formula  space group  functional  incompressibility [GPa]
monoclinic AlVO4  C2/m, #12  SevenNet-l3i5 (machine-learned potential)  141
tetragonal MoNi2Ru  P4/mmm, #123  HSE06  271
orthorhombic ordered In0.5Al0.5S  Pnma, #62  PET-OMat-S (machine-learned potential)  15
orthorhombic ordered W0.75Mo0.25C  Amm2, #38  PET-MAD-S 1.6 (machine-learned potential)  318
monoclinic Ag2CdGeS2Te2  C2, #5  PBEsol  50
orthorhombic ScNiRh2B2  Cccm, #66  PET-OMat-S (machine-learned potential)  209
tetragonal KCdPO4  I-4, #82  PBEsol  47
tetragonal ZnIn2ZrN4  I-4, #82  PBEsol0  158
orthorhombic SrCa2O3  Immm, #71  SevenNet-0 (machine-learned potential)  80
CdHg2Zn2S5  I-4m2  Stillinger-Weber (force field)  73
cubic Zr6CuAg  Pm-3, #200  MACE-MPA-0 (machine-learned potential)  115
HfZr3O8  P1  PBEsol  212
tetragonal Li3AgCl4  I-42m, #121  SevenNet-0 (machine-learned potential)  24
monoclinic Cu3In2GaTe6  Cm, #8  PET-OMAD-S (machine-learned potential)  48
trigonal TaTi2C2N  P3m1, #156  PBEsol  289
monoclinic Fe2Pt3Ni  C2/m, #12  PET-OMat-S (machine-learned potential)  228
monoclinic InPS  P2_1/m, #11  PBEsol  68
cubic MgHfPd2  Fm-3m, #225  PET-OMAD-S (machine-learned potential)  132
triclinic ordered TaAs0.25P1.75  P1, #1  MACE-MPA-0 (machine-learned potential)  154
Sn3As2SeS5  P1  PET-OMat-S (machine-learned potential)  32
tetragonal V3Te2  I4/mmm, #139  HSE06+D3(BJ)  88
tetragonal BaCu2AlS4  I-42m, #121  PBEsol  67
Au5InSb  P4/mmm  PBEsol  118
tetragonal BeZn2CdTe4  P-42m, #111  MACE-MPA-0 (machine-learned potential)  47